Computed values

[GGA-PBE] ZrTiO4 (P-4m2, #115), same cell size and shape as HfZrO4: nearest-neighbor distance averaged over all atoms = 2.016 angstrom, Ti-site bond length averaged over the 4 nearest neighbours = 1.992 angstrom
[GGA-PBEsol] Mo3SSe3Te2, nanosheet, isotropic in-plane strain of -0.5%: calculated bandgap = 1.43 eV
[PET-OMAD-S (machine-learned potential)] Ni8GeSi7 (Cm, #8), +1.6% biaxial strain in (001), no Poisson relaxation: E_strained − E_unstrained = 6.629 meV per atom, average in-plane normal stress (+ tensile, − compressive) = 5.337 GPa
[GGA-PBE] TaNbCN (Pmm2): volume = 11.3 Å^3/atom
[GFN1-xTB (tight binding)] NiCoSi4 (P4/mmm, #123), +1.5% uniaxial deformation along [001]: volume = 14.2 Å^3/atom
[MACE-MPA-0 (machine-learned potential)] HgKAs3O6 (R3, #146): lowest zone-centre optic mode frequency (negative when imaginary) = 48.89 1/cm
[MACE-MPA-0 (machine-learned potential)] ZnCo6GeC2 (P4/mmm, #123): lowest zone-centre optic mode frequency (negative when imaginary) = 84.33 1/cm
[PBE+D3(BJ)] Mo4Se7Te (Pm, #6), under biaxial strain of +3% in the (001) plane: hole eff. mass (directional harmonic avg.) = 0.803 m₀, E_strained − E_unstrained = 21.83 meV per atom, average in-plane normal stress (+ tensile, − compressive) = 5.676 GPa
[SCAN] HgZnBr4, nanosheet, isotropic in-plane strain of +1.2%: hole eff. mass (directional harmonic avg.) = 0.814 m₀, E_strained − E_unstrained = 1.360 meV per atom, average in-plane stress (tensile positive) = 0.553 N/m
[GGA-PBEsol] TiZrBa2O6 (P4/mmm, #123), +2% uniaxial deformation along [110]: volume = 13.7 Å^3/atom
[LDA] YTaO4 (P-4m2): lowest zone-centre optic mode frequency (negative when imaginary) = -151.6 1/cm, mean high-frequency relative permittivity = 5.960, n_∞ (orientational average) = 2.441, birefringence Δn (n_e − n_o) = -0.253
[GW (G0W0@LDA)] hexagonal boron nitride: calculated bandgap = 4.93 eV; vs measured: band gap = 6.0 eV (hexagonal, direct)